DFT results

| Compound | Symmetry | Functional | Remark | Bulk over shear modulus | Longitudinal sound speed [km/s] | Transverse sound speed [km/s] | Mean sound speed [km/s] | Debye temperature [K] | Minimum lattice thermal conductivity [W/(m K)] |
|---|---|---|---|---|---|---|---|---|---|
| orthorhombic BaY2Se4 (barium yttrium selenide) | No. 62 | r2SCAN+rVV10 | - | 1.88 | 4.31 | 2.40 | 2.67 | 260 | 0.54 |
| tetragonal Zr-Rh-Pd compound Zr5Rh4Pd | No. 123 | r²SCAN | metallic, and in good metals electrons carry most of the heat | 6.75 | 4.73 | 1.66 | 1.89 | 215 | 0.66 |